formula, case, functional, remark, "Ni 2p3/2 BE (vs. EF, one-point calibration to experiment) [eV]"
"clean (010) face of orthorhombic NiSi (Pnma, shortest axis b)", "surface Ni atom (bonded to 4 Si, and to 2 C of the adsorbate; 0.3 Å above the adsorbate-free surface's top heavy atom) beside intact adsorbed pyrrole, adsorbed at a surface density of 0.89 × 10¹⁴ per cm²", r2SCAN ΔSCF on r2SCAN+rVV10 geometries, "its lab check passed, but had no case like this; the thin slab distorts; the surface is metastable, as it has a lower form; its calibration, in a metal, may not carry over", 853.25